r²SCAN gives RuSi (space group Pm-3m) (in compression along [100], other stresses relaxed) (remark: past the first instability in r2SCAN) a smallest ruthenium–ruthenium separation at maximum stress between atoms that were neighbours at zero strain of 2.45 Å, a longest Ru–Ru bond length at peak stress (bonds as defined in the unstrained crystal) of 3.09 Å, a smallest silicon–silicon separation at maximum stress between atoms that were neighbours at zero strain of 2.45 Å, a longest Si–Si bond length at peak stress (bonds as defined in the unstrained crystal) of 3.09 Å, a shortest interatomic distance d(Ru–Si) at the highest stress for pairs that were neighbours before straining of 2.5 Å and a d_max(Ru–Si) at peak stress over pairs that are neighbors at zero strain of 2.50 Å.